| Crystal | Space group | System | Functional | Remark | Result | measured |
|---|---|---|---|---|---|---|
| Fe2SiO4(PO4) | Pmma | - | r²SCAN+U | - | crystallographic density Dx 3.87 g/cm^3; E_hull (compound itself excluded from the hull) 137 meV per atom; N(EF) 0.16 per eV per atom | - |
| PtGa2SiS6 | C2/m | - | r²SCAN+rVV10 | - | crystallographic density Dx 4.70 g/cm^3; E_hull (compound itself excluded from the hull) 63 meV per atom; cohesive energy 4.22 eV/atom | - |
| Al2MoO5 | P2_1/c | - | r2SCAN | - | crystallographic density Dx 5.09 g/cm^3; E_hull (compound itself excluded from the hull) 53 meV per atom; cohesive energy 6.18 eV/atom | - |
| Mg2MnRuN4 | Cm | - | r2SCAN | - | computed Eg 0.49 eV | - |
| Y2SbTe2 | Ibam | (110) surface plane | r2SCAN | - | surface energy σ 0.59 J m⁻² | - |
| C11b niobium disilicide | I4/mmm | (101) surface plane | r2SCAN | - | surface energy σ 2.02 J m⁻² | - |
| ZrF4 | Cmme | - | r²SCAN+rVV10 | - | shear modulus 45 GPa; Young's modulus of elasticity 113 GPa | - |
| Sr2CoSe4 | Pc | - | r2SCAN | - | enthalpy of formation -1.43 eV/atom | - |
| MgBH3 | Pnma | - | r2SCAN | - | volume per atom 8.9 Å³/atom | - |
| TiMoCo2Ge2 | P-4m2 | - | DD-r²SCANH with spin-orbit coupling | - | computed Eg 0.59 eV | - |
| LaBiZnO4 | P212121 | no spin | r²SCAN+rVV10 | - | enthalpy of formation -2.27 eV/atom | - |
| Co7Ir | Fm-3m | - | r2SCAN | - | net magnetic moment μ 1.78 μB per atom | - |
| manganese orthosilicate (Mn2SiO4) | Fddd | - | r2SCAN | - | max. atomic moment 4.08 Bohr magnetons; magnetization 0.00 T; energy of the lowest non-ferromagnetic order relative to the ferromagnetic state -58 meV per magnetic atom | Mn2SiO4 (tephroite, Pnma): ordered moment = 2.56 μB (single crystal, for Mn, 20 K, M1 site, antiferromagnetic component, in applied magnetic field, polarized neutron diffraction) |
| LaZrO2 | P1 | - | r2SCAN | - | enthalpy of formation -2.96 eV/atom | - |
| YMn2Si2 | I4/mmm | j: 0.65, double counting: fixed, bands: pbesol, kelvin: 600 | PBEsol+DMFT at 600 K with J = 0.65 eV and a fixed double counting, paramagnetic | - | band gap of the paramagnetic state from DMFT 0.0 eV; largest long-time local moment (z component, paramagnetic DMFT) 1.76 Bohr magnetons; largest DMFT instantaneous on-site magnetic moment (z component) 2.49 Bohr magnetons | - |
| Li6Nb4Mn5H30 | C2/m | - | r2SCAN | - | enthalpy of formation -0.21 eV/atom | - |
| Lu4TiN5 | I4/m | - | r2SCAN | - | enthalpy of formation -1.97 eV/atom | - |
| TiSe2S | P2_1/m | (10-2) surface plane | r²SCAN+rVV10 | - | surface energy σ 0.22 J m⁻² | - |
| Sr2La2O5 | P2_1/m | - | r2SCAN | - | enthalpy of formation -3.33 eV/atom | - |
| MnTi2GeO6 | R3 | - | r²SCAN+U | - | volume per atom 11.3 Å³/atom | - |
| Y2MgCo5Ni4 | Cm | - | r2SCAN | - | magnetization 0.59 T; modulus of the electron spin polarization P(EF) 46 %; energy of the lowest non-ferromagnetic order relative to the ferromagnetic state 10 meV per magnetic atom | - |
| MgCd2ZnTe4 | I-42m | - | HSE06 | - | volume per atom 33.4 Å³/atom | - |
| Mn2Rh12P7 | P-6 | - | r2SCAN | - | net magnetic moment μ 0.47 μB per atom | - |
| Sn5Te4 | R-3m | - | r²SCAN+rVV10 | - | volume per atom 34.5 Å³/atom | - |
| Co7Pt6 | R-3m | - | r2SCAN | - | stabilisation energy of spiral magnetic order with respect to the lowest-energy collinear order 0.0 meV per magnetic atom; deviation from collinearity of the nearest mutually rotated spins in the spin spiral 0.00 degrees; magnitude of the spin-spiral wave vector q 0 ° per nm | - |
| VCo2Ni6Si2 | Immm | double counting: fixed, bands: pbesol, kelvin: 600 | PBEsol+DMFT at 600 K with a fixed double counting | - | minimum of the magnetic-ion character at the VBM and at the CBM (DMFT, 0 if gapless or if the gap is set by a wide band) 0.00 % | - |
| Mg3NTe2 | I4/mmm | - | r²SCAN+rVV10 | - | volume per atom 20.8 Å³/atom | - |
| monoclinic tricobalt tetraselenide | - | j: 0.78, double counting: fixed, bands: r2scan, kelvin: 600 | r²SCAN+DMFT at 600 K with J = 0.78 eV and a fixed double counting, paramagnetic | - | band gap of the paramagnetic state from DMFT 0.0 eV; largest long-time local moment (z component, paramagnetic DMFT) 0.77 Bohr magnetons; largest DMFT instantaneous on-site magnetic moment (z component) 1.49 Bohr magnetons | - |
| MnCrF7 | C222_1 | - | r²SCAN+U+rVV10 | the magnetic order is undecided | max. atomic moment 2.39 Bohr magnetons; magnetization 0.00 T; energy of the lowest non-ferromagnetic order relative to the ferromagnetic state -2 meV per magnetic atom | - |
| Ta4VB2As | I4/mcm | (001) surface | r2SCAN | - | surface energy σ 2.31 J m⁻² | - |
| ZrNbMn3Al | P6_3mc | double counting: fixed, bands: r2scan, kelvin: 600 | r²SCAN+DMFT at 600 K with a fixed double counting, paramagnetic | - | band gap of the paramagnetic state from DMFT 0.0 eV; largest long-time local moment (z component, paramagnetic DMFT) 0.97 Bohr magnetons; largest DMFT instantaneous on-site magnetic moment (z component) 2.28 Bohr magnetons | - |
| ScTa6Ge | Cmcm | - | r2SCAN | - | net magnetic moment μ 0.00 μB per atom | - |